[RPBE on rescaled r2SCAN geometries] cubic CoSi (P213), free-standing (100) nanofilm (thickness 1.1 nm), thickness: 20 atomic layers, both terminations: Co/Si, cut 0.87 Å above the next Co/Si layer, top-face adsorbate: F (ordered, 5.2 atoms/nm²), T: 300 K, current: in-plane <100> axis of higher conductance (remark: not checked against measurements; functionals differ widely on its moments): ballistic conductance per unit width = 3.27 G₀/nm, ballistic conductance per unit area = 0.228 ×10¹⁵ S/m², ratio of ballistic conductance per cross-sectional area to that of the bulk = 3.02, CRTA conductivity divided by the bulk value at identical τ = 2.08, majority-spin fraction of the ballistic conductance = 58 %, ballistic conductance relative to the clean film along the same crystal direction = 0.784
[scalar-relativistic MP2] an isolated pair of neutral Ti and Lu atoms, lowest electronic state found, relative to the separate atoms (remark: not checked against measurements; far from CCSD(T), as second order isn't enough): interaction potential at an internuclear distance of 1.3 Å = 29.47 eV, interaction potential at an internuclear distance of 1.4 Å = 17.95 eV, interaction potential at an internuclear distance of 1.5 Å = 10.59 eV, interaction potential at an internuclear distance of 1.6 Å = 5.913 eV
[a mean-field microkinetic model on r2SCAN+rVV10//rev-vdW-DF2 (worse than guessing on published processes)] thermal ALD of Ir on Ir(111) from Ir(cod)Cp, then N2H4, doses: 10 Pa for 2 s then 100 Pa for 10 s, with 5 s purges, cod: 1,5-cyclooctadiene (remark: this model missed its lab check; the model has no sink for the precursor's carbon, so any that stays limits growth; no growth of Ir, with solid C favoured; that may be false, as this functional puts deposition too far uphill; the cycles swing, perhaps falsely, and their mean is taken): net Ir GPC at 400 °C = 0.14 atoms/nm²
[DFT-r2SCAN] the intrinsic stacking fault on (111) in a random diamond-cubic Ge0.75Sn0.25 alloy, without segregation (remark: this method missed its lab check): excess energy of the fault per unit area = 65.5 mJ/m²
[ωB97M-V//ωB97X-D3(BJ)] the gas-phase dissociation SbO2Br⁻ → SbOBr + O⁻ (remark: not checked against measurements): energy change on dissociation at 0 K = 4.12 eV
[DFT-r2SCAN] low-density amorphous structure of InGaZnO4 at 5.24 grams per cubic centimetre, O atom (neighbours Zn at 2.04 Å (which has 4 O), Zn at 2.09 Å (4 O), Zn at 2.09 Å (4 O), In at 2.18 Å (5 O); 2.44 Å from the defect) at interstitial H (charge 0; as H on metal; nearest metals Zn at 1.7 Å, In at 2.2 Å, Zn at 2.5 Å, Ga at 2.8 Å and In at 3.1 Å) (remark: a learned potential made the glass; the structure isn't a minimum in HSE06; this form is never the stable one in HSE06): isotropic ¹⁷O hyperfine constant a_iso = -41.2 MHz, principal ¹⁷O HFCC (smallest in magnitude) = -16.4 MHz, intermediate-magnitude principal value of the ¹⁷O hyperfine tensor = -16.7 MHz, principal value of A(¹⁷O) with the largest magnitude = -90.7 MHz
[r2SCAN+rVV10 on rev-vdW-DF2 geometries] pristine Ag(111), ordered monolayer of the thiol C11H24S (R-SH → RS* + ½ H2, R = undecyl), molecular coverage 4.63 nm⁻², 1 per periodic cell (remark: this kind of calculation missed its lab check; without the metal adatoms that real thiolates bind; such changes were mostly too negative): work function shift ΔΦ on coating = -0.52 eV
[B2GP-PLYP-D3(BJ)//ωB97X-D3(BJ)] gas-phase dissociation Ge(NHMe)4 → Ge(NHMe)3 + NHMe (remark: not checked against measurements): BDE at 0 K = 3.44 eV
[r2SCAN+rVV10] borosilicate glass with an atomic ratio B:Si = 4:15 (modeled as Si30B8O72), reaction B-O + H2O → B-OH + H-O of one molecule with one B-O bond, site selected for a low-lying product state, B–O distance 1.37 Å, first shell of 3 O for the attacked B and 2 B for the leaving O, B–O–B = 130° (remark: this method missed its lab check on reaction energies; the glass is a bond-switching model): ΔGr (T = 25 °C, pi = 1 bar for every gas) = -0.32 eV, ΔGr (T = 400 °C, pi = 1 bar for every gas) = 0.26 eV, ΔGr (T = 900 °C, pi = 1 bar for every gas) = 0.98 eV
[r2SCAN+rVV10 on rescaled PBEsol geometries] Al3Sc, (1 1 1) face, L12 structure, unreconstructed (remark: not checked against measurements): E_surf = 1.53 J m⁻²
[DFT-r2SCAN] hexagonal AlN (P63mc), decohesion at a (10-10) layer of interstitial nitrogen atoms, hexagonal wurtzite, 1.62 nitrogen atoms per square nanometer, equivalent to 1 in 4 planar primitive cells, uncharged cell, parted where the atomic planes lie 1.79 Å apart, aluminum and nitrogen topmost on both new surfaces (remark: not checked against measurements): change in rigid work of separation per N atom relative to the pure crystal = -0.02 eV, critical cleavage stress σc for rigid separation = 44.8 GPa, relative change in peak traction with respect to the pure crystal = 0.6 %
[HSE06 ΔSCF on r2SCAN geometries] amorphous In-Ga-Zn oxide (In:Ga:Zn = 2:1:2), O atom (of those within 4 Å) whose 1s level changes most at an O vacancy holding one H (charge -1; with two electrons trapped on metals) (remark: not checked against measurements; a learned potential made the glass; most sites may ionize in a larger cell; some sites aren't minima in HSE06; some sites include a lasting rearrangement of the glass; most sites are probably less stable than at charge +1): site-to-site variation (1σ) in the O 1s core-level shift across 10 sites = 0.56 eV
[harmonic transition-state theory on RPBE//rev-vdW-DF2] elementary step CH3CH2CH2C* + * → CH3CH2CHC* + H* on RuAl(100) with Al termination: log10(k1/s⁻¹), forward step, T = 200 °C = 6.9, log10(k1/s⁻¹), forward step, T = 300 °C = 7.9, log10(k1/s⁻¹), forward step, T = 400 °C = 8.7, log10 of the reverse rate constant in s⁻¹ at 300 °C, per site at unit coverages = 7.3
[PBE0-D3(BJ)//ωB97X-D3(BJ)] gas-phase dissociative electron attachment e⁻ + SnMeBr2 → SnBr2⁻ + CH3 (remark: not checked against measurements): thermochemical onset at 0 K = -0.70 eV
[HISS] Si dangling bond (backed by three C) with added OH near the interface of SiO2 on the polar faces of 4H-SiC, 0.8 Å deep in 4H-SiC, interface 1, Si-face (0001) 4H-SiC/SiO2 (remark: one site in one model; the site was built around H, so may be tight; a lower structure may be missing; not checked against measurements): passivation reaction energy (negative if exothermic) exchanging atoms with O2 molecules and H2 molecules (Fermi level at mid-gap of 4H-SiC) = -4.44 eV, passivation reaction energy (negative if exothermic) from H2O, releasing 1/2 H2 (Fermi level at mid-gap of 4H-SiC) = -1.68 eV
[DD-PBE0] amorphous indium gallium oxide (In:Ga = 3:1) with self-trapped holes forming a peroxide defect of charge +2, on atoms within a few angstroms of one oxygen site at the valence band top, originally bonded to indium atoms at 2.03, 2.05 and 2.21 Å (remark: a learned potential made the glass; not checked against measurements, and a related check on crystals missed; a single hole may be bound too weakly; one site in one model; a lower form of another sort isn't counted): defect correlation energy U_eff = -0.93 eV
[r2SCAN-D4//ωB97X-D3(BJ)] gas-phase ion-pair formation e⁻ + GeCl2(NMe3) → GeCl(NMe3)⁺ + Cl⁻ + e⁻ (remark: not checked against measurements): thermochemical onset at 0 K = 6.66 eV
[optB88-vdW//r2SCAN+rVV10] TiN(111) + 1 ML O (next-layer N sites) + 1/3 ML H (on O), tricarbonyl(trimethylenemethane)ruthenium adsorbed on a full inhibitor layer of trimethoxy(propyl)silane (bound by Si(nPr)(OMe)3 + H* → SiC5H13O2* + CH4O; 1.8 per nm²), in-plane cell area 1.62 nm² (remark: not checked against measurements): molecular adsorption energy (negative if bound) = -0.78 eV
[transition-state theory on optB88-vdW//r2SCAN+rVV10] bare Ru(0001) surface, reaction SiMe3(NHSiMe3) → C6H18NSi2* + H* (by C-H scission; SiMe3(NHSiMe3) = hexamethyldisilazane), 1.01 nm² supercell, gas pressure 10 Pa (remark: r2SCAN+rVV10 missed its lab check on sticking probabilities; assumes that the H is carried off; with estimated vibrations): log10(net TOF / s⁻¹) at 150 °C, without competing reactions = 1.8, log10(net TOF / s⁻¹) at 250 °C, without competing reactions = 0.9, log10(net TOF / s⁻¹) at 350 °C, without competing reactions = 0.3, log10(net TOF / s⁻¹) at 450 °C, without competing reactions = -0.1
[r2SCAN+rVV10] C2H2 adsorbed on the bare (110) facet of W, associative (non-dissociative) adsorption at 0.88 nm⁻²: distortion energy of the surface on adsorption = 0.11 eV, adsorbate preparation energy = 3.75 eV, interaction energy of the deformed adsorbate and surface = -8.85 eV, nonlocal dispersion contribution to the adsorption energy = -0.29 eV, adsorption ΔZPE = 0.07 eV, largest harmonic wavenumber of the adsorbed species = 3037 cm-1
[r2SCAN+rVV10] amorphous-phase Si4O5N2, one Xe atom, guest in the most stable position of one cell, its centre 2.12 Å from the nearest atom of the empty glass, nearest guest–host pair Xe–O at 3.06 Å (remark: not checked against measurements; a learned potential made the glass; bonds of the glass change): incorporation energy relative to the isolated gas species (negative if bound) = 0.25 eV, ZPE term in the dissolution energy = 0.01 eV
[DFT-PBEsol] polar Pca2₁ phase of Hf0.5Zr0.5O2 with 6.25 cat.% Mg and compensating vacancies on 3.12% of O sites, (001) growth plane, -2% biaxial strain, disorder represented by a single quasi-random Hf15Zr15Mg2O62 supercell (remark: not checked against measurements): lattice parameter a = 5.110 Å, cell parameter b = 4.939 Å, c lattice parameter = 5.137 Å
[DFT-r2SCAN] Ti-doped polar orthorhombic ZrO2 (Pca2₁) with Ti on 6.25% of cation sites, film orientation (001), biaxial strain +1%, one Zr30Ti2O64 SQS, switching path: uniform, via Pbcm, oxygen through the cation planes (remark: not checked against measurements): activation barrier for ferroelectric switching = 148.7 meV per formula unit, relative energy of the reversed state (initial state = 0, dopants not redistributed) = 0.2 meV per formula unit, Ps = ΔP/2 along the c axis = 74.4 μC cm⁻²
[ωB97M-V/SMD//B3LYP-D4] H2SO4-induced splitting of the Si–N bond in a water-solvated silicon nitride cluster (Si(NH2)2(OH)-NHSiH3), associative mechanism, 3 additional explicit waters, preformed etchant complex at 1 mol/L (remark: this method missed its lab check; probably overstates the barrier, as another protonated group would leave first; ωB97M-V's Si-N barriers are far below those from measured etch rates): gas-phase electronic energy term in the Gibbs free energy barrier ΔG‡ at 25 °C = 107.7 kJ mol⁻¹, implicit-solvent correction to the activation free energy at 25 °C = -77.9 kJ mol⁻¹, zero-point energy contribution to the Gibbs free energy of activation at 25 °C = 3.8 kJ mol⁻¹, thermal enthalpy contribution to the Gibbs free energy of activation at 25 °C = -3.4 kJ mol⁻¹, activation entropy term −TΔS‡ at 25 °C = 8.0 kJ mol⁻¹
[transition-state theory with Eckart tunneling on ωB97M-V//ωB97X-D3(BJ)] vapor-phase conversion of Rh(CH2CHCH2)(CO)2 and Si2H6 into RhH(CO)2 and CH2CHCH2SiH2SiH3 by exchange of ligands (remark: not checked against measurements; a lower saddle may exist): log₁₀[k∞(100 °C)/(cm³ molec⁻¹ s⁻¹)] = -22.9, log₁₀[k∞(200 °C)/(cm³ molec⁻¹ s⁻¹)] = -20.9, log₁₀[k∞(300 °C)/(cm³ molec⁻¹ s⁻¹)] = -19.9, log₁₀[k∞(400 °C)/(cm³ molec⁻¹ s⁻¹)] = -19.1
[CCSD(T)//ωB97X-D3(BJ)] dissociative electron ionisation of an isolated YI2 molecule into YI⁺, atomic iodine and 2 outgoing electrons (remark: not checked against measurements; includes a large, rough spin-orbit shift): thermochemical onset at 0 K = 9.95 eV
[r2SCAN + Boltzmann transport with a constant relaxation time] Lu2Ni2In (P4/mbm), r2SCAN structure (remark: this method missed its lab check on Hall coefficients for a constant mean free path): ordinary RH at 295 K (H ∥ a, low-field limit, negative if electron-like) = -1.39 ×10⁻¹⁰ m³/C, normal Hall coefficient at 295 K in a weak magnetic field parallel to c (negative for n-type conduction) = -2.37 ×10⁻¹⁰ m³/C, ordinary Hall effect (OHE) coefficient averaged over orientations at 295 K (weak field, negative for electrons) = -1.72 ×10⁻¹⁰ m³/C
[DFT-HSE06] diamond cubic Si (Fd-3m), substitutional Ni (Ni_{Si}), charge +1, spin 1/2, about C3v symmetry, nucleus: Si with 4 Si at 2.35 to 2.37 Å, 3.92 Å from the atom with the most spin, mean of 3 alike (remark: sensitive to the k-mesh; the isotropic part lacks core polarization): Fermi-contact hyperfine coupling a for silicon-29 = -16.6 MHz, silicon-29 dipolar hyperfine coupling constant (A∥ − A_iso)/2 = -4.93 MHz
[DFT-r2SCAN] amorphous 1:1:2 indium-gallium-zinc oxide, Zn atom (bonded to 4 O at 1.89 to 2.13 Å), non-defective cell, melt-quench realization 3 (remark: such values missed their lab check; a learned potential made the glass): ⁶⁷Zn C_Q = 24.6 MHz, asymmetry parameter η of the electric field gradient tensor = 0.42
[r2SCAN+rVV10] amorphous SiO2 with 4.1×10¹⁴ OH/cm², trimethylaluminium adsorbed on a full inhibitor layer of (dimethylamino)trimethylsilane (bound by SiMe3(NMe2) + H* → SiC3H9* + C2H7N; 2.8 per nm²), less one molecule per cell,, in-plane cell area 1.45 nm² (remark: one patch of a glass that a learned potential made; the slab has a lower form): shortest adsorbate–surface Al–O distance (Al of the adsorbate, O of the surface) = 2.02 Å, vertical distance of the precursor's Al above the undisturbed layer's highest heavy atom = -0.3 Å, total Bader charge of the adsorbed molecule = 0.02 e
[HSE06 on r2SCAN+rVV10 geometries] layered hexagonal phase of AlN with a boron cation fraction of 4.17%, constrained to stay flat, εxx = εyy = -2% referred to the wurtzite phase's (0001) plane, one SQS realization, Al46B2N48 (remark: not checked against measurements): VBM relative to the wurtzite film's VBM (anion-aligned) = 1.29 eV, lowest unoccupied level with respect to that of the wurtzite film, using the anions for alignment = 0.32 eV
[PBEsol ΔSCF on r2SCAN+rVV10 geometries] amorphous Al2O3 with 7.2 OH per nm², surface Al atom (bonded to 5 O, and to O of the adsorbate; 3.4 Å below the adsorbate-free surface's top heavy atom) beside intact adsorbed H2O, coverage 0.90 per nm² (remark: one small patch, and a learned potential made the glass; the surface is metastable, as it has a lower form; its calibration, in a metal, may not carry over): BE(Al 2p3/2) relative to E_vac of the surface prior to adsorption (single-line experimental calibration) = 79.00 eV